Computed values

[PBEsol+D3] ordered AlAs0.25Sb0.75 (space group I-42m): electron effective mass = 0.20 m_e
[hybrid DFT (HSE06)] In2Al2N3P (space group Cm): volume = 15 Å³/atom